DFT results

Within hybrid DFT (HSE06), a near-interface V_O plus H for Al2O3 on In-terminated InAs(001) (0.4 Å into the amorphous Al2O3 from interface 1, the upper cation-terminated (001) face of InAs against Al2O3) (remark: one site in one model; this method missed its lab check) is found to have an A_iso(115In) of the atom with the highest spin population, q = 0 of 5616.7 MHz.
One impact of a neutral 25 eV Ar atom on hydroxylated monoclinic HfO2(001) with 7.6 bridging OH per nm² (incident along the normal, aimed at a point 0.1 Å from the highest Hf atom, on a line that passes 1.83 Å from O at the top and 1.78 Å from O 0.3 Å below the top, slab at 0 K) was studied in r2SCAN molecular dynamics (remark: one trajectory, not a mean), where its max. recoil energy (target H atoms) equals 0.25 eV.
the reaction SiBr2N(CH3)2* → N(CH3)2* + SiBr2* on Mo/Si-terminated tetragonal MoSi2(110) was studied in harmonic transition-state theory on rev-vdW-DF2 (remark: this method missed its lab check on barriers), where its log10 of the forward rate constant in s⁻¹ at 200 °C equals 3.0, its log10 of the forward rate constant in s⁻¹ at 300 °C equals 4.8, its log10 of the forward rate constant in s⁻¹ at 400 °C equals 6.0 and its log10 of the reverse rate coefficient in s⁻¹ per surface site at 300 °C, for unit coverages of the reacting species equals 2.4.
Within rev-vdW-DF2//r2SCAN+rVV10, the reaction AsH3(g) → AsH2* + H* (dissociative adsorption; AsH2 goes to the Al atom and H to the Sb atom) at two bonded surface atoms (bare Al and bare Sb) on clean (110) face of AlSb (surface cell area 1.61 nm²) (remark: r2SCAN+rVV10 missed its lab check on barriers; a higher saddle may lie on the way) is found to have an activation barrier from the adsorbed state of 0.86 eV, an energy of the transition state above the separated reactants of 0.22 eV and a ΔE‡_rev of 0.52 eV.
the aqueous oxidation of the Si-Si bond of Si(SiH3)F2-SiH3 (a cluster model of silicon) by HO2⁻ (1 further explicit water, etchant at 1 mol/L, an alternative to the lowest path found, multistep oxidation) was studied in r2SCAN-D4/SMD//B3LYP-D4 (remark: this method missed its lab check; rough, as a constrained structure stands in for a saddle; with so few waters the barrier may be far off), where its activation free energy at 25 °C (largest rise from the reactants or any earlier minimum) equals 22.9 kJ/mol.
A Be substitutional on Al complexed with a missing N atom in wurtzite AlN (P6_3mc, No. 186) (total magnetic moment 0 μB for q = 0 and 1 μB for q = -1) was studied in DD-r2SCAN (remark: such barriers missed their lab check, and real ones can be far lower), where its Marcus barrier for electron capture in charge state 0 equals 0.01 eV.
The reaction Hf(Me2amd)* + F* + H(Me2amd)(g) → Hf(Me2amd)2* + HF(g) (Me2amd = N,N'-dimethylacetamidinate) at a top Hf atom (originally bonded to 6 F) on (-111) facet of HfF4 (surface unit cell of 1.78 nm²) was studied in r2SCAN+rVV10 (remark: not checked against measurements), where its ligand uptake energy (negative = exothermic) equals -0.03 eV.
An Al substitutional on Ga complexed with an In substitutional on Ga in alpha-GaN (charge 0, atom: Al with 4 N at 1.87 to 1.90 Å, part of the defect) was studied in PBEsol ΔSCF on r2SCAN geometries (remark: such values missed their lab check, which had only other elements), where its Al 2p core-level binding energy shift relative to substitutional Al on the Ga site in charge state 0 equals -0.06 eV.